Simulation summary

When a (110) slab of ScZrRuIr (F-43m, #216) (9.1 Å film) is calculated with optB88-vdW (remark: doubtful: it includes the strain energy of another functional's geometry), the E_surf is 2.16 J/m².